DFT results

We ran r2SCAN on Cs2ReF6 (cesium hexafluororhenate(IV)) (P-3m1) and found that its shear modulus is 12 GPa and its Young's modulus is 32 GPa.

We ran PBEsol on Ru2ScW (Fm-3m) and found that its shear modulus is 74 GPa and its Young's modulus is 201 GPa.

We ran r²SCAN+U on CuNi2O3 (C2/m) and found that its shear modulus is 79 GPa and its Young's modulus is 208 GPa.

We ran r2SCAN on As3Fe2IrLi3 (Pmmn) and found that its shear modulus is 37 GPa and its Young's modulus is 92 GPa.

When Ba3Gd2O7 (I4/mmm) is calculated with r2SCAN, the shear modulus is 49 GPa and the Young's modulus is 126 GPa.

When TcV (Pm-3m) is calculated with r2SCAN, the shear modulus is 137 GPa and the Young's modulus is 351 GPa.

When F6InSc (R-3) is calculated with r2SCAN, the shear modulus is 23 GPa and the Young's modulus is 43 GPa.

When Cs20I14P6S (P-3) is calculated with r2SCAN, the shear modulus is 4 GPa and the Young's modulus is 10 GPa.